First-principles data

Within DFT (LDA), rock-salt TiN in Fm-3m (-0.5% uniaxial strain along [001]) is found to have a theoretical density of 5.659 g/cc, a mean nearest-neighbour distance of 2.078 Å, a minimum distance from Ti to its nearest neighbors of 2.078 Å, a d_max from Ti to its first coordination shell of 2.090 Å and an average lateral strain of 0.092 %. Experiment gives unstrained TiN (Fm-3m) a density of 5.43 g/cm³ (theoretical density).

ZrSi2O6 in C2 was studied in DFT-PBE, where its theoretical density equals 2.751 g/cc, its mean nearest-neighbour distance equals 1.668 Å, its lattice parameter along the a axis equals 9.974 Å, its unit-cell edge length b equals 5.002 Å, its cell parameter along the c axis equals 5.894 Å and its conventional unit-cell parameter β equals 91.82 deg.

Within DFT-PBE, Ga2In2N3Sb in No. 6 is found to have a theoretical density of 6.409 g/cc, a mean nearest-neighbour distance of 2.055 Å, a lattice parameter along the a axis of 5.477 Å, a unit-cell edge length b of 3.312 Å, a cell parameter along the c axis of 8.031 Å and a conventional unit-cell parameter β of 108.6 deg.

AlBi4CdSr2 in No. 119 was studied in DFT-PBE, where its theoretical density equals 7.563 g/cc, its mean nearest-neighbour distance equals 3.242 Å, its lattice parameter along the a axis equals 4.803 Å and its Al-site bond length averaged over the 12 nearest neighbours equals 3.405 Å.